DFT results

PET-MAD-S 1.6 (machine-learned potential) run on orthorhombic Pt₃AgCu₄ (Pmm2, #25) finished: volume per atom = 14 Å3/atom